{"compound": "monoclinic Sc3Te2S2", "space_group": "C2/m", "system": "temp. 300 K", "method": "r²SCAN", "frequency at 50% cumulative lattice thermal conductivity [cm^-1]": 55, "frequency at 90% cumulative lattice thermal conductivity [cm^-1]": 116}
{"compound": "cubic GaAl3Sb4", "space_group": "P-43m", "system": "holes", "method": "r²SCAN + spin-orbit coupling", "remark": "The undoped crystal's own electrons and holes change the coefficient by 10 μV/K or more up to 10¹⁸ per cm³ at 900 K, and the second set's often at heavier doping and lower temperature too. Those values hang on the gap, and on giving electrons and holes the same relaxation time. r2SCAN usually makes a gap too narrow. HSE06 gives these bands a gap of 0.90 eV", "S at carrier concentration 1e+18 cm⁻³ and T = 300 K [μV/K]": 423, "S at carrier concentration 1e+19 cm⁻³ and T = 300 K [μV/K]": 231, "S at carrier concentration 1e+20 cm⁻³ and T = 300 K [μV/K]": 84, "S at carrier concentration 1e+21 cm⁻³ and T = 300 K [μV/K]": 26}
{"compound": "tetragonal Ba4Nb3O10", "space_group": "I4/mmm", "method": "r²SCAN", "centroid of the phonon DOS [cm^-1]": 290, "Debye temp. (from avg. phonon frequency) [K]": 557, "largest phonon band gap [cm^-1]": 0, "phonon zero-point energy E_ZP [meV per atom]": 54.0, "specific heat at constant volume at 298 K [kJ/(kg K)]": 0.356}
{"compound": "CaY2SnO6", "space_group": "R3", "method": "r²SCAN", "Raman shift Δν̃ of the most intense peak [cm^-1]": 602, "% of total integrated Raman intensity in the dominant peak": 24, "absolute Raman scattering efficiency of the strongest line [×10⁻⁹ per cm per sr]": 60, "total Raman scattering efficiency S [×10⁻⁹ per cm per sr]": 250, "average electronic dielectric constant": 3.76}
{"compound": "rhombohedral CuCrF6", "space_group": "R-3", "method": "r²SCAN+U", "specific heat at constant volume at 298 K [kJ/(kg K)]": 0.705}
{"compound": "triclinic Pd3(AsO4)2", "space_group": "P-1", "method": "r²SCAN", "phonon contribution to the Helmholtz free energy (T = 50 K) [meV per atom]": 71, "phonon contribution to the Helmholtz free energy (T = 100 K) [meV per atom]": 69, "phonon contribution to the Helmholtz free energy (T = 200 K) [meV per atom]": 59, "phonon contribution to the Helmholtz free energy (T = 298 K) [meV per atom]": 41, "phonon contribution to the Helmholtz free energy (T = 600 K) [meV per atom]": -47, "phonon contribution to the Helmholtz free energy (T = 1000 K) [meV per atom]": -219}
{"compound": "Ag3SF", "space_group": "R3", "system": "electrons", "method": "HSE06 + spin-orbit coupling", "S at carrier concentration 1e+18 cm⁻³ and T = 300 K [μV/K]": -348, "S at carrier concentration 1e+19 cm⁻³ and T = 300 K [μV/K]": -164, "S at carrier concentration 1e+20 cm⁻³ and T = 300 K [μV/K]": -47}
{"compound": "tetragonal AgCuHgGeS4", "space_group": "I-4", "system": "electron carriers", "method": "r²SCAN + spin-orbit coupling", "remark": "The undoped crystal's own electrons and holes change the coefficient by 10 μV/K or more up to 10¹⁸ per cm³ at 600 K and up to 10¹⁹ at 900 K, and the second set's often at heavier doping and lower temperature too. Those values hang on the gap, and on giving electrons and holes the same relaxation time. r2SCAN usually makes a gap too narrow. HSE06 gives these bands a gap of 1.03 eV", "S at carrier concentration 1e+18 cm⁻³ and T = 600 K [μV/K]": -184, "S at carrier concentration 1e+19 cm⁻³ and T = 600 K [μV/K]": -132, "S at carrier concentration 1e+20 cm⁻³ and T = 600 K [μV/K]": -61}
{"compound": "Ba4HfAs4", "space_group": "P42/nmc", "method": "r²SCAN+rVV10", "average Ba vibrational frequency ω_av [cm^-1]": 78, "average Hf vibrational frequency ω_av [cm^-1]": 130, "average As vibrational frequency ω_av [cm^-1]": 129}
{"compound": "ZrTiN2", "space_group": "P4/mmm", "method": "r²SCAN", "plasma energy ħω_p along a [eV]": 7.7, "plasma energy along the c axis [eV]": 7.7}
{"compound": "orthorhombic MnScGaS4", "space_group": "Pnma", "system": "temp. 600 K", "method": "r²SCAN", "median mean free path of heat carriers [nm]": 21, "v_median of heat-carrying phonons [km/s]": 2.8, "median relaxation time of heat-carrying phonons [ps]": 6.9}
{"compound": "δ-Sb2Te", "system": "temp. 300 K", "method": "r²SCAN+rVV10", "remark": "Its ground state's k-mesh showed a gap that its calculated bands lack, so these runs had an insulator's smearing and k-points, and their numbers may be far off", "frequency at 50% cumulative lattice thermal conductivity [cm^-1]": 47, "frequency at 90% cumulative lattice thermal conductivity [cm^-1]": 94}
{"compound": "Sr2SiSe4", "space_group": "Ama2", "method": "r²SCAN+rVV10", "specific heat at constant volume at 298 K [kJ/(kg K)]": 0.314}
{"compound": "tetragonal Ba2CuScO4", "space_group": "P4/mmm", "method": "r²SCAN", "electron–LO-phonon coupling constant α_e": 3.70, "binding energy of the electron polaron [meV]": 198, "polaron-renormalized electron effective mass [mₑ]": 3.9, "mean longitudinal optical phonon energy [meV]": 51}
{"compound": "orthorhombic NaSn(HPO4)F", "space_group": "Pnma", "method": "r²SCAN+rVV10", "remark": "has imaginary modes; without LO-TO splitting", "maximum zone-center phonon frequency (no LO-TO splitting) [cm^-1]": 3445}
{"compound": "monoclinic potassium bicarbonate", "space_group": "P2_1/c", "method": "r²SCAN+rVV10", "√⟨u²⟩ per Cartesian component for K at 0 K [angstrom]": 0.061, "√⟨u²⟩ per Cartesian component for H at 0 K [angstrom]": 0.123, "√⟨u²⟩ per Cartesian component for C at 0 K [angstrom]": 0.060, "√⟨u²⟩ per Cartesian component for O at 0 K [angstrom]": 0.072}